{"compound": "orthorhombic Nb2Pd3", "space_group": "Immm", "method": "HSE06", "lowest optical phonon at the zone centre (negative if imaginary) [cm⁻¹]": 87.66}
{"compound": "orthorhombic Mo2P4TaTi", "space_group": "Amm2", "method": "PET-OMat-S (machine-learned potential)", "lowest optical phonon at the zone centre (negative if imaginary) [cm⁻¹]": 131.4}
{"compound": "LiCu2VSe4", "space_group": "P-42m", "method": "GGA-PBEsol", "lowest optical phonon at the zone centre (negative if imaginary) [cm⁻¹]": 70.01}
{"compound": "tetragonal Al2GeMgN4", "space_group": "I-42m", "method": "GGA-PBEsol", "lowest optical phonon at the zone centre (negative if imaginary) [cm⁻¹]": 279.5, "mean electronic relative permittivity": 4.893, "long-wavelength refractive index (mean over directions)": 2.212, "birefringence (extraordinary less ordinary index)": 0.050}
{"compound": "tetragonal Co3Ni2", "space_group": "I4/mmm", "method": "PET-OMat-S (machine-learned potential)", "lowest optical phonon at the zone centre (negative if imaginary) [cm⁻¹]": 172.5}
{"compound": "TaWMoP3", "space_group": "Cm", "method": "PET-MAD-S 1.6 (machine-learned potential)", "lowest optical phonon at the zone centre (negative if imaginary) [cm⁻¹]": 121.7}
{"compound": "tetragonal F2SeSr2", "space_group": "I4/mmm", "method": "r²SCAN", "lowest optical phonon at the zone centre (negative if imaginary) [cm⁻¹]": 91.58, "mean lattice thermal conductivity at 300 K [W/(m K)]": 5.438, "lattice thermal conductivity across the c axis at 300 K [W/(m K)]": 6.493, "lattice thermal conductivity along the c axis at 300 K [W/(m K)]": 3.329, "mean lattice thermal conductivity at 300 K with a single isotope of each element [W/(m K)]": 5.520}
{"compound": "AcScSeO6", "space_group": "P312", "system": "on the lattice of AcScTeO6", "method": "r2SCAN+D3(BJ)", "lowest optical phonon at the zone centre (negative if imaginary) [cm⁻¹]": 94.42, "mean electronic relative permittivity": 3.808, "long-wavelength refractive index (mean over directions)": 1.951, "birefringence (extraordinary less ordinary index)": -0.127}